According to LDA, orthorhombic Mg2InHf3Ir6 [Immm] (remark: doubtful: it includes the strain energy of another functional's geometry) has an enthalpy of formation of -0.8 eV/atom.